Calculated properties

Within r2SCAN+rVV10, CsPbPSe₄ in Pnma is found to have a volume of 31.1 Å³ per atom. the calcium magnesium neptunium oxide CaMg₂NpO₆ in R3 was studied in r²SCAN, where its volume equals 12.4 Å³ per atom. Within r²SCAN, NiPt intermetallic in Pmmm is found to have a volume of 13.2 Å³ per atom. Ba₄GeSb₄ in P4₂/nmc was studied in r2SCAN+rVV10, where its volume equals 39.4 Å³ per atom. Mn2Rh3Pt3 in Pmmm was studied in r²SCAN, where its volume equals 14.3 Å³ per atom. K₂GeSeS₂ in P1̄ was studied in r2SCAN+rVV10, where its volume equals 28.6 Å³ per atom. Within r2SCAN+rVV10, K3Tl3AgBr8 in C2/m is found to have a volume of 36.7 Å³ per atom. Within r²SCAN, BaPdCuGa₂ intermetallic in P4/nmm is found to have a volume of 21.2 Å³ per atom. Within r²SCAN, MnAu₃Al intermetallic in Cmcm is found to have a volume of 16.4 Å³ per atom. Within r2SCAN+U, the cesium molybdenum fluoride CsMoF₅ in C2/c is found to have a volume of 19.3 Å³ per atom. the rhodium tin antimonide Rh₄SnSb in Cmcm was studied in r²SCAN, where its volume equals 15.9 Å³ per atom. Within r²SCAN, Sr₂Cu₃InGa₄ intermetallic in P4̄m2 is found to have a volume of 19.9 Å³ per atom. Within r2SCAN+rVV10, YAgCuTe3 in P21/m is found to have a volume of 26.2 Å³ per atom. Tl3YPu2S6 in C2/m was studied in r2SCAN+rVV10, where its volume equals 26.5 Å³ per atom. Within r2SCAN+rVV10, the thallium plutonium chloride TlPuCl₅ in C2/c is found to have a volume of 29.3 Å³ per atom. Cs6Au3H2Cl in C2/m was studied in r2SCAN+rVV10, where its volume equals 40.0 Å³ per atom. Within r2SCAN+U, the barium copper oxide BaCuO₂ in P6₃/mmc is found to have a volume of 22.0 Å³ per atom. the indium antimonide In₈Sb in I4/mmm was studied in r²SCAN, where its volume equals 26.9 Å³ per atom. Within r²SCAN, Ca2MgSn8 in P4/mmm is found to have a volume of 27.0 Å³ per atom. NaCmMo₂O₈ in I4̄ was studied in r²SCAN, where its volume equals 13.2 Å³ per atom. Mg₃Co₂Ga₃ intermetallic in Pnma was studied in r²SCAN, where its volume equals 16.6 Å³ per atom. Within r²SCAN, Ti₃SiC in Cmcm is found to have a volume of 13.5 Å³ per atom. RhPd₁₂Au₃ intermetallic in P4/mmm was studied in r²SCAN, where its volume equals 15.4 Å³ per atom. Within r²SCAN, Ba₂Au₅In₃ intermetallic in Ibam is found to have a volume of 25.8 Å³ per atom. RbK₂SbBr₈ in P1̄ was studied in r2SCAN+rVV10, where its volume equals 34.5 Å³ per atom. Within r2SCAN+rVV10, C22H16Cd2N6O8 in P-1 is found to have a volume of 10.3 Å³ per atom. TiV₅Ir₂ intermetallic in P4̄m2 was studied in r²SCAN, where its volume equals 13.8 Å³ per atom. Within r²SCAN, the yttrium scandium indium sulfide Y₂ScInS₆ in R3 is found to have a volume of 23.5 Å³ per atom. Within r²SCAN, CoPt2Cu in Cmmm is found to have a volume of 13.5 Å³ per atom. the actinium silver fluoride AcAg₂F₆ in C2/m was studied in r²SCAN, where its volume equals 15.7 Å³ per atom. Within r2SCAN+U, the strontium uranium zirconium oxide Sr₂UZrO₆ in P2₁/c is found to have a volume of 15.0 Å³ per atom. Within r²SCAN, Rb₂UB₂O₇ in C2/c is found to have a volume of 16.0 Å³ per atom.